{"compound": "interstitial hydrogen in amorphous indium gallium zinc oxide (In:Ga:Zn = 3:1:1)", "system": "168-atom model no. 7", "method": "HSE06 (relaxed in HSE06) + transition-state theory with r2SCAN prefactors", "remark": "a learned potential made the glass; the activation energy is too high, to judge by measurements", "Ea of defect diffusion in charge state +1, 100–400 °C [eV]": 1.22, "lg(D0 / cm² s⁻¹), charge state +1, Arrhenius fit over 100–400 °C": -1.3}
{"compound": "a-InGaZnO4 (cooled at 270 K/ps) with interstitial H", "system": "168-atom model no. 5", "method": "HSE06 + transition-state theory with r2SCAN prefactors", "remark": "a learned potential made the glass; the activation energy is too high, to judge by measurements; the highest saddle's energy is only estimated", "Ea of defect diffusion in charge state +1, 100–400 °C [eV]": 0.99, "lg(D0 / cm² s⁻¹), charge state +1, Arrhenius fit over 100–400 °C": -1.6}
{"compound": "O vacancy in amorphous In–Zn–O with a cation ratio In:Zn of 1:3", "system": "mean over samples", "method": "HSE06 + transition-state theory with r2SCAN prefactors", "remark": "a learned potential made the glass; not checked against measurements", "Ea of defect diffusion in charge state +2, 100–400 °C [eV]": 1.27}
{"compound": "O-site vacancy in amorphous quaternary In–Ga–Zn–O, In:Ga:Zn = 4:2:3", "system": "168-atom model no. 2", "method": "DD-PBE0 + transition-state theory with r2SCAN prefactors", "remark": "a learned potential made the glass; not checked against measurements", "Ea of defect diffusion in charge state +2, 100–400 °C [eV]": 1.21, "lg(D0 / cm² s⁻¹), charge state +2, Arrhenius fit over 100–400 °C": -1.1}